Calculated properties

crystal & symmetry & case & functional & remark & result \\
\hline
NiAu4In & P4/mmm & - & PBEsol & doubtful & density of states within about 0.2 eV of the Fermi energy 0.468 states/eV per atom \\
dinickel silicide (Ni$_{2}$Si) & #189 & - & AM05 & - & density of states within about 0.2 eV of the Fermi energy 0.359 states/eV per atom \\
ZnZr$_{3}$ & #47 & - & HSE06 & - & density of states within about 0.2 eV of the Fermi energy 0.828 states/eV per atom; G$_{H}$ 25.78 GPa; Hill-averaged Young's modulus 70.27 GPa; isotropic Poisson ratio (VRH) 0.363; longitudinal wave velocity of the polycrystalline aggregate 4.201 km s⁻¹; transverse acoustic velocity v$_{T}$ in polycrystalline form 1.950 km s⁻¹ \\
diiron silicide (Fe$_{2}$Si) & #164 & biaxially strained by +1% in the (0001) plane & LDA & - & density of states within about 0.2 eV of the Fermi energy 0.683 states/eV per atom; near-E$_{F}$ spin polarization 32.44 %; maximum site-projected spin moment 2.380 μB; strain energy 3.465 meV/atom; mean in-plane stress σ$_{∥}$ (positive = tensile) 5.469 GPa \\
Ga$_{2}$Zn$_{2}$YSr & #164 & - & WC & - & density of states within about 0.2 eV of the Fermi energy 0.413 states/eV per atom \\
ScGe & Cmcm & +0.8% biaxial strain in the (001) plane & r2SCAN & - & density of states within about 0.2 eV of the Fermi energy 0.467 states/eV per atom; average electron speed at the Fermi level 4.789 10⁵ m/s; strain energy 1.665 meV/atom; mean in-plane stress σ$_{∥}$ (positive = tensile) 1.617 GPa \\
AgGaTe2 & R3m & on the lattice of AgInTe2 & PBEsol & - & density of states within about 0.2 eV of the Fermi energy 0.281 states/eV per atom; average electron speed at the Fermi level 3.398 10⁵ m/s \\
PdZr$_{2}$Sb$_{3}$ & #115 & - & HSE06 & - & density of states within about 0.2 eV of the Fermi energy 0.370 states/eV per atom \\
TiPt2 & I4/mmm & - & BLYP & - & density of states within about 0.2 eV of the Fermi energy 0.707 states/eV per atom; average electron speed at the Fermi level 2.976 10⁵ m/s \\
RuScMg & #189 & - & r2SCAN & doubtful & density of states within about 0.2 eV of the Fermi energy 0.486 states/eV per atom \\
P2O2Se & I4/mmm & - & HSE06 & - & density of states within about 0.2 eV of the Fermi energy 0.074 states/eV per atom \\
Hf3TaN4 & P4/mmm & - & WC & - & density of states within about 0.2 eV of the Fermi energy 0.302 states/eV per atom \\
Ni$_{7}$Mn & #225 & biaxially strained by -0.75% in the (001) plane & HSE06 & doubtful: the cells may be in different spin or electronic states, so their differences needn't come from the stated change & density of states within about 0.2 eV of the Fermi energy 0.407 states/eV per atom; near-E$_{F}$ spin polarization -39.51 %; maximum site-projected spin moment 3.915 μB; strain energy 0.514 meV/atom; mean in-plane stress σ$_{∥}$ (positive = tensile) -0.769 GPa \\
BiCdCa & #139 & - & BEEF-vdW & - & density of states within about 0.2 eV of the Fermi energy 0.282 states/eV per atom; G$_{H}$ 9.57 GPa; Hill-averaged Young's modulus 26.21 GPa; single-crystal elastic constant C11 58.07 GPa; single-crystal elastic constant C12 33.18 GPa; single-crystal elastic constant C13 14.60 GPa \\
RuW$_{2}$Ta$_{2}$ & #139 & - & optB86b-vdW & - & density of states within about 0.2 eV of the Fermi energy 0.764 states/eV per atom \\
Cu$_{4}$TiAgPt$_{4}$ & #47 & at a pressure of 20 GPa & r2SCAN & - & density of states within about 0.2 eV of the Fermi energy 0.451 states/eV per atom \\